r2SCAN+rVV10 run on Sb2Se2Te (R-3m, rhombohedral) finished: computed band gap = 0.30 eV
DFT-PBEsol run on Al2Ga3InN6 (P3m1, trigonal), neutral O in an interstitial position, 36-atom cell, chemical potentials of the pure elements (remark: doubtful: it includes the strain energy of another functional's geometry) finished: formation energy = 0.43 eV